Computed values

BaCa3I8 (R-3m) by DFT-HSE06 → theoretical energy band gap of an isolated layer 4.90 eV
BiInCl6 (#5) by DFT-HSE06 → theoretical energy band gap of an isolated layer 4.89 eV
FeCl3 (R-3) by DFT-HSE06 → theoretical energy band gap of an isolated layer 2.86 eV
CoSBr (#59) by DFT-HSE06 → theoretical energy band gap of an isolated layer 1.28 eV
BaSrZn2 (R3m) by r2SCAN+rVV10 → theoretical energy band gap of an isolated layer 0.00 eV
cadmium phosphorus triselenide (Cd2P2Se6) (#148) by DFT-HSE06 → theoretical energy band gap of an isolated layer 2.37 eV
AsPO4 (#62) by DFT-HSE06 → theoretical energy band gap of an isolated layer 6.25 eV
calcium selenite (CaSeO3) (#14) by DFT-HSE06 → theoretical energy band gap of an isolated layer 6.04 eV
SiSeS (P21/c) by DFT-HSE06 → theoretical energy band gap of an isolated layer 3.88 eV
Pd2PtTe6 (#12) by r2SCAN+rVV10 → theoretical energy band gap of an isolated layer 0.37 eV, theoretical smallest direct gap of the isolated layer 0.56 eV, theoretical energy gap of an isolated layer including spin–orbit effects 0.00 eV
GdScCl6 (#5) by DFT-HSE06 → theoretical energy band gap of an isolated layer 5.68 eV
PuSe2Br2 (#2) by r2SCAN+rVV10 → theoretical energy band gap of an isolated layer 0.55 eV, theoretical lowest spin-allowed direct gap of the isolated layer 0.70 eV, theoretical energy gap of an isolated layer including spin–orbit effects 0.55 eV
C10H10CoN4O4 (#14) by DFT-HSE06 → theoretical energy band gap of an isolated layer 4.55 eV
C5H10Ag2N4S2 (#13) by DFT-HSE06 → theoretical energy band gap of an isolated layer 4.11 eV
silicon diselenide (SiSe2) (#14) by DFT-HSE06 → theoretical energy band gap of an isolated layer 3.30 eV
RbGeH (#11) by DFT-HSE06 → theoretical energy band gap of an isolated layer 0.68 eV
gallium(III) telluride (Ga2Te3) (#14) by DFT-HSE06 → theoretical energy band gap of an isolated layer 1.73 eV
In2ZrSe3 (#11) by DFT-HSE06 → theoretical energy band gap of an isolated layer 1.30 eV
GaTaBr6 (#12) by DFT-HSE06 → theoretical energy band gap of an isolated layer 1.32 eV
CaHgI4 (P2/m) by DFT-HSE06 → theoretical energy band gap of an isolated layer 2.23 eV
Cu2CrSe4 (#121) by DFT-HSE06 → theoretical energy band gap of an isolated layer 0.97 eV
zirconium nitride iodide (ZrNI) (#166) by DFT-HSE06 → theoretical energy band gap of an isolated layer 1.53 eV
PdF2 (P21/c) by r2SCAN+rVV10 → theoretical energy band gap of an isolated layer 1.30 eV
platinum disulfide (PtS2) (#14) by DFT-HSE06 → theoretical energy band gap of an isolated layer 3.03 eV